compound; space group; theory; result
Si2CGe; P3m1; PBEsol; average volume per atom 15 A^3/atom
FeO; I-4m2; MS2; net spin moment 0.0 μB per atom